Crystal  Space group  System  Functional  Remark  Result
wurtzite zinc selenide  -  iron at the zinc position, 12.5% Fe substitution  r²SCAN  -  net spin magnetic moment per cell 4 μB; maximum site-projected spin moment 3.450 μB
Li4BaBi2  R-3m  (10-11) surface, 12.4 Å film  LDA  -  electron affinity 2.61 eV
Co₄Ni(100) surface  C2/m  3.5 Å thick layer  GGA-PBEsol  -  vacuum work function 4.64 eV
HfZr₂Se₃S₃  Cm  -  N12-SX  -  calculated bandgap 1.36 eV
Cu₂VSe₃S  Cm  -  rev-vdW-DF2  -  electronic DOS in a window of about ±0.4 eV centered on the Fermi energy 0.596 states/eV per atom; enthalpy of mixing ΔH_mix from the P-42m end members Cu₂VS₄ and Cu₂VSe₄ -3.230 meV/atom
Nb₂CoSi₂(010) surface  C2/m  3.7 Å thick layer  r2SCAN+rVV10  -  vacuum work function 4.57 eV
Au2AgIn2Sn  P-4m2  -  MS-PBEl  -  electronic DOS in a window of about ±0.4 eV centered on the Fermi energy 0.352 states/eV per atom
SrTeO4  P2/c  (010) surface, 6.0 Å film  HISS  -  IP 7.30 eV
Sr₄FeSbO₈  Cmmm  nitrogen at the oxygen position (next to 1 Fe), substituted fraction x = 1/16  SCAN+rVV10  not the ground state  net spin magnetic moment per cell 9 μB; maximum site-projected spin moment 4.097 μB
Mo₂GaC(11-20) surface  R3m  4.5 Å thick layer  HSE  doubtful: it includes the strain energy of another functional's geometry  γ_surf 2.44 J m⁻²
SrSb₂(110) surface  P2₁/m  12.7 Å thick layer  optB88-vdW  -  calculated bandgap 0.00 eV
LaAg₃Al(100) surface  I4mm  8.6 Å thick layer  r²SCAN  doubtful  electronic DOS in a window of about ±0.2 eV centered on the Fermi energy 0.551 states/eV per atom